Calculations on substitutional F on the O site in amorphous In-Ga-O (In:Ga = 2:1) (at an O site originally bonded to Ga at 1.85 Å, In at 2.17 Å, In at 2.18 Å, Ga at 2.23 Å, Fermi level at the conduction band minimum, against ½F2 and ½O2) with DD-PBE0 (remark: a learned potential made the glass; not checked against measurements; one site in one model) yield a formation energy in charge state +1 of -0.42 eV and a formation energy in charge state -1 of 0.68 eV. Calculations on fluorine substituting for oxygen in amorphous indium gallium zinc oxide (In:Ga:Zn = 4:1:1) (O site, d(In–O) = 2.08, 2.12, 2.13 Å in the defect-free cell, EF = E_CBM, chemical potentials from ½F2 and ½O2) with DD-PBE0 (remark: a learned potential made the glass; not checked against measurements; one site in one model) yield a formation energy in charge state +1 of -1.26 eV. Calculations on low-density a-InGaZnO4 (5.53 g/cm³) with interstitial H (mean over sites, Fermi level at the conduction band minimum, against ½H2) with r²SCAN (remark: a learned potential made the glass; not checked against measurements; some of its traps are shallow in r2SCAN, and may ionise in a larger cell) yield a formation energy in charge state -1 of 0.51 eV. With r2SCAN+rVV10//rev-vdW-DF2, we obtain for CH on CH-precovered Ru(0001) (precoverage 9.8 nm⁻²) (slab cell with a surface area of 1.02 nm²) (remark: the same calculation in rev-vdW-DF2 missed its lab check on clean surfaces) a ΔE_form (ref. CH4(g) and H2(g)) of 0.89 eV and an E_ads − E_ads(clean surface), positive if weaker of 0.44 eV.